Simulation summary

| compound | system | theory | remark | thermodynamically stable charge state for all Fermi levels in the gap of amorphous InGaZnO₄ [e] |
|---|---|---|---|---|
| regular Si atom (as a self-trapping site) near the interface of amorphous SiO2 on amorphous InGaZnO4 | z = 0.1 Å into a-InGaZnO₄ (z = 0 at interface 2), bonding neighbors: 4 O | HSE06 | one site in one model; shallow levels aren't counted | 0.00 |